[r2SCAN+rVV10 with HSE06 band edges] Nb6LiCl19 (Pmma), point defect S_Cl, Wyckoff position 4j (0.15, 0.5, 0.93), chemical potential limit giving the lowest defect formation energy: E_form (EF at midgap) = 0.43 eV